Crystal, Case, Method, Remark, Highest occupied level of the slab's upper half (relative to vacuum) [eV], Lowest unoccupied level of the slab's upper half (relative to vacuum) [eV]
O adsorbed at 18.8 per nm² on Ge(100)-(2×1) with one H terminating each dimer atom, 1.28 nm² surface cell, r²SCAN+rVV10, "a rebuilt layer, which a real surface needn't reach; this method missed its lab check on level shifts", -6.45, -5.11
initially unpassivated GaN(10-10) with hydrogen adsorbed to an areal density of 8.1 atoms/nm², 0.99 nm² surface cell, r²SCAN+rVV10, -, -6.11, -2.70
"initially bare rutile SnO2(110), after replacing 2.3 O per nm² by S", 1.29 nm² surface cell, HSE06//r²SCAN+rVV10, sensitive to the slab's thickness, -7.65, -6.26
initially clean m-WO3(001) after O → 2 Cl exchange at 0.9 O sites per nm², 1.08 nm² surface cell, r²SCAN+rVV10, -, -7.95, -6.73